Within DD-r²SCAN + one-dimensional multiphonon theory with HSE06 coupling, Sb on La's site in hexagonal La2O3 [P-3m1] (net spin 1 μB at charge -1 and 0 μB at charge -2, in a metastable form at charge -1) (remark: one charge is never the lowest (negative U); from an extrapolated curve; depends on where the coupling is taken; such values missed their lab check badly, and real capture can be far faster) is found to have an electron trapping cross-section at 300 K, direct multiphonon mechanism, trap charge -1 before capture of 4.2e-19 cm².

Within r²SCAN + one-dimensional multiphonon theory with HSE06 coupling, Mg substituting for Ga neighboring Zn substituting for Ga (Mg_Ga–Zn_Ga) in gallium nitride (μ_tot(q = -1) = 1 μB, μ_tot(q = -2) = 0 μB) (remark: the pair isn't bound at some charges; from an extrapolated curve; other routes probably dominate; such values missed their lab check badly, and real capture can be far faster) is found to have a hole trapping cross-section at 300 K, direct multiphonon mechanism, trap charge -2 before capture of 2.1e-14 cm².